First-principles data

formula, symmetry, system, method, remark, result
cyclo[CH2CH2CH2CH2CH2]* → cyclo[CH2CH2CH2CH2CH]* + H* on Hf/N-terminated HfN(100), -, -, optB88-vdW//rev-vdW-DF2, the same calculation in rev-vdW-DF2 missed its lab check; the program warned about an electronic state, reaction barrier measured from the adsorbed reactant 1.28 eV; saddle-point energy with respect to the gaseous reactant 0.68 eV
amorphous In-Ga-Zn oxide (In:Ga:Zn = 10:1:1), -, "O atom (bonded to 3 In and 1 Zn; 3.51 Å from the defect) at interstitial H (charge -1; as H on metal; nearest metals In at 1.7 Å, In at 2.2 Å, Zn at 2.3 Å, Zn at 3.4 Å and In at 3.5 Å)", DFT (r2SCAN), "not checked against measurements; a learned potential made the glass; usually not the lowest form at this charge; includes a lasting rearrangement of the glass; without the cell's charged background, about 0.2 eV higher per unit of positive charge; with the core hole its sign may differ", "initial-state contribution to the O 1s binding energy shift from the average over O atoms in the defect-free film 0.16 eV; O 1s binding energy shift in the initial-state approximation, relative to the same atom without the defect -0.15 eV"
amorphous oxide of In and Zn in the atomic ratio 1:1, -, "O atom (bonded to 1 In and 3 Zn; 2.87 Å from the defect) at an O vacancy (charge 0; the missing O was bonded to 1 In and 3 Zn; nearest metals In at 1.7 Å, Zn at 1.7 Å, Zn at 1.7 Å, Zn at 2.6 Å and Zn at 3.3 Å)", DFT (r2SCAN), not checked against measurements; a learned potential made the glass; with the core hole its sign may differ, "initial-state contribution to the O 1s binding energy shift from the average over O atoms in the defect-free film 0.10 eV; O 1s binding energy shift in the initial-state approximation, relative to the same atom without the defect 0.25 eV"
H-terminated Si(001)-2×1 (except at the reaction site), -, "reaction SnH2* → Sn* + H2(g) (elimination from an adsorbed fragment; the group's H leaves with one of its own H atoms) bridging neighbouring atoms of two dimers in one row (Si and Si), computational cell spanning 2.36 nm^2", HSE06-D3(BJ)//r²SCAN+rVV10, "its k-points omit Γ, so the gap may be too wide", slab LUMO energy relative to vacuum after the reaction step (any gaseous product removed) -3.51 eV
heterostructure with two bcc Mo(110) leads separated by an hcp Ru(0001) spacer 4 atomic layers thick, -, "bottom-to-top order, 14:15:14 commensurate interface supercell (surface cells per layer), max. strain 1.8%, layer-to-layer twist of close-packed rows 11°, then 11°", RPBE, the same calculation in r2SCAN missed its lab check; an idealized interface, adhesion energy between the ruthenium layer and the upper molybdenum 4.23 J/m²
SiC, P63mc, "F on C's site at the Si core of the basal 90° Shockley partial, 4H polytype, Burgers vector 1/3⟨1-100⟩, line along ⟨11-20⟩, glide plane (0001), core structure: glide set, with the double-period reconstruction, one defect per 12.3 Å of line", HSE06 on r²SCAN geometries, not checked against measurements, Fermi level above the bulk VBM at which the defect in the bulk changes between charge states 0 and -1 3.02 eV
non-crystalline In–Ga–Zn oxide with [In]:[Ga]:[Zn] = 2:1:2, -, "In atom (bonded to 5 O; 3.14 Å from the defect) at an O vacancy (charge +2; the missing O was bonded to 1 In and 3 Zn; nearest metals Zn at 1.8 Å, Zn at 2.7 Å, In at 3.1 Å, Zn at 3.5 Å and Ga at 3.6 Å)", HSE06 on r²SCAN geometries, "such values missed their lab check, which had only other elements; a learned potential made the glass; includes a lasting rearrangement of the glass", ¹¹⁵In quadrupolar coupling constant C_Q -394 MHz
non-crystalline SiO2 with 4.1 surface OH groups per square nanometer, -, "reaction C5H15N2Si* + H* → CH4 + C4H12N2Si* at a full inhibitor layer of tris(dimethylamino)(methyl)silane (bound by SiMe(NMe2)3 + H* → SiC5H15N2* + C2H7N; 1.4 per nm²), 1.45 nm² periodic slab model", r²SCAN+rVV10, one patch of a glass that a learned potential made; the saddle may be that of another motion; the slab has a lower form, Bader net atomic charge of the reacting O at the saddle point -1.60 e; Bader net atomic charge of the reacting H at the saddle point 0.07 e; Bader net atomic charge of the reacting Si at the saddle point 3.11 e; Bader net atomic charge of the reacting C at the saddle point -0.07 e
interstitial Cl in amorphous In-Ga-Zn oxide (In:Ga:Zn = 2:1:1), -, "at a site where it rests at charge -1 as a chloride ion, with Cl bonded to In at 2.58 Å, In at 2.65 Å, Fermi level at the conduction band minimum, against ½Cl2", HSE06 (relaxed in HSE06), a learned potential made the glass; not checked against measurements; one site in one model, "E_form, charge state -1 -1.65 eV"
Ni2TaGa, Fm-3m, r2SCAN structure, hybrid DFT (HSE06), the lattice has imaginary phonons at 295 K in one or more functionals, Sharvin conductance per unit area through the (001) plane 0.526 ×10¹⁵ S/m²; Sharvin conductance per unit area through the (110) plane 0.553 ×10¹⁵ S/m²; Sharvin conductance per unit area through the (111) plane 0.576 ×10¹⁵ S/m²
bare TiN(100) slab, -, "reaction Mo(C6H6)2 → C12H11Mo* + H* (by C-H scission, on the surface's metal atoms) at a full inhibitor layer of butanethiol (bound by BuSH → C4H9S* + ½ H2; 5.6 per nm²), less one molecule per cell,, lateral cell area 1.78 nm², under 10 Pa of gas", transition-state theory on optB88-vdW//r²SCAN+rVV10, "not checked against measurements; a spectator ligand has slipped on or left its metal; a structure isn't fully relaxed; assumes that the H is carried off; no saddle was found; other bonds change too; the inhibitors move aside, over an unknown barrier; the products lie above the transition state; the reference layer relaxed to a lower form; with estimated vibrations", "log10(r_net / s⁻¹) per site at 150 °C, competing reactions neglected -34.0; log10(r_net / s⁻¹) per site at 250 °C, competing reactions neglected -27.5; log10(r_net / s⁻¹) per site at 350 °C, competing reactions neglected -23.1"
OH⁻ + MgCl fragmentation channel of gas-phase MgCl(OH)⁻, -, -, ωB97M-V//ωB97X-D3(BJ), not checked against measurements, dissociation energy D_0 3.52 eV
Al-substituted Rh(111) (one host atom replaced in the top layer), -, -, RPBE on rescaled rev-vdW-DF2 geometries, the same calculation in rev-vdW-DF2 missed its lab check on pure metals, Al_Rh defect formation energy with chemical potentials from solid Al and solid Rh -1.95 eV; segregation energy relative to the equivalent site 4.3 Å below the surface (negative if this site is favored) -0.26 eV
MgIn3, Pm-3m, "(111) top surface, current in that plane and perpendicular to [10-1], single crystal with fully diffuse surfaces", r²SCAN + a Boltzmann size-effect model, not checked against measurements; its bulk resistivity comes from a calculation that missed its lab check, 295 K resistivity of a 5 nm-thick film 16.1 micro-ohm cm; 295 K resistivity of a 10 nm-thick film 12.3 micro-ohm cm; 295 K resistivity of a 20 nm-thick film 10.2 micro-ohm cm
aqueous oxidation of the Si-H bond of Si(AsH2)(SiH3)(OH)-H (a cluster model of silicon with arsenic) by HO2⁻, -, "1 M etchant, +3 explicit H2O, multi-step oxidation", ωB97M-V/C-PCM//B3LYP-D4, "this method missed its lab check; the change with temperature is unreliable; probably too high, as this functional overestimates saddles with a long O-O bond", log10 of the Eyring rate constant per bond (s⁻¹) at 80 °C and 1 M etchant 2.1
amorphous InGaZnO4, -, "O atom (bonded to 2 In and 1 Zn; to 2 In and 2 Zn without the defect; 2.53 Å from the defect) at interstitial H (charge -1; as H on metal; nearest metals Ga at 1.6 Å, Zn at 1.7 Å, In at 2.9 Å, Zn at 3.0 Å and Zn at 3.5 Å)", DFT (r2SCAN), such values missed their lab check; a learned potential made the glass; usually not the lowest form at this charge; includes a lasting rearrangement of the glass, ¹⁷O quadrupolar coupling constant C_Q 3.98 MHz; EFG asymmetry parameter η 0.28